We ran harmonic transition-state theory on RPBE//rev-vdW-DF2 on the reaction HCl* → Cl* + H* on Mo(110) precovered with 5.3 Cl per nm² (1.12 nm² cell) (remark: the layer rearranges into a higher form than its reference, and a lower one may exist; the saddle is mainly another motion than the bond's breaking) and found that its base-10 logarithm of the per-site reverse rate constant in s⁻¹ at 300 °C and unit coverages is -2.1.

When the loss of one H atom from adsorbed HCO to the Ru(10-15) surface, leaving CO* and H* is calculated with harmonic transition-state theory on r2SCAN+rVV10//rev-vdW-DF2 (remark: the same calculation in rev-vdW-DF2 missed its lab check on barriers), the base-10 logarithm of the per-site reverse rate constant in s⁻¹ at 300 °C and unit coverages is 5.7.

We ran harmonic transition-state theory on r2SCAN+rVV10//rev-vdW-DF2 on the reaction chain-C6* → 2 CCC* on Si-terminated tetragonal MoSi2(112) (chain-C6: a chain of bare carbon atoms) (remark: the same calculation in rev-vdW-DF2 missed its lab check on barriers; the surface itself rearranges) and found that its base-10 logarithm of the per-site reverse rate constant in s⁻¹ at 300 °C and unit coverages is -9.6.